* ZnCu2SiTe4 in I-42m, #121: r²SCAN+rVV10 lattice thermal conductivity along a at 300 K by the Boltzmann equation in r2SCAN 10.02 W/(m K), lattice thermal conductivity along b at 300 K by the Boltzmann equation in r2SCAN 10.02 W/(m K), lattice thermal conductivity along c at 300 K by the Boltzmann equation in r2SCAN 8.03 W/(m K), free path beyond which half of the heat is carried at 300 K by the Boltzmann equation in r2SCAN 150.0 nm, mean lattice thermal conductivity with one isotope of each element at 300 K by the Boltzmann equation in r2SCAN 9.60 W/(m K), share of the heat-carrying phonons' scattering that is by four-phonon collisions at 300 K by the Boltzmann equation in r2SCAN 16.6 %
* NbCuCs2Te4 in Fddd, #70, treated as non-magnetic: r²SCAN+rVV10 volume 38.8 Å³ per atom
* Hg3GeO4 in P1, #1: r²SCANh, of the electrons alone, at long wavelengths birefringence 0.496, refractive index 2.078
* Sb2I2F11 in C2, (001) surface: r²SCAN+rVV10 (remark: perhaps lowered by a distortion) surface energy 0.19 J/m²
* rutile MnF2 in P42/mnm, temperature: 300: Boltzmann equation in the hybrid HSE06 mean width of the phonons, as a share of their frequency, at 300 K by the Boltzmann equation in HSE06 3.25 %, share of the lattice thermal conductivity that is tunnelling between modes at 300 K by the Boltzmann equation in HSE06 5.19 %
* BiIn2P in I-42d, #122: Boltzmann equation in r²SCAN+rVV10 (remark: without scattering by electrons) ratio of the best direction's lattice thermal conductivity to the worst's at 300 K by the Boltzmann equation in r2SCAN 1.16, lattice thermal conductivity in its worst direction at 300 K by the Boltzmann equation in r2SCAN 4.82 W/(m K), mean lattice thermal conductivity at 300 K by the Boltzmann equation in r2SCAN 5.33 W/(m K)
* TaAs6O12 in R-3, #148: r²SCAN, with independent particles film's extinction coefficient k at 365 nm 0.04, film's refractive index n at 365 nm 2.06
* Zn5Rb2As4 in Cmcm, #63: r2SCAN magnetic moment 0.00 μB per atom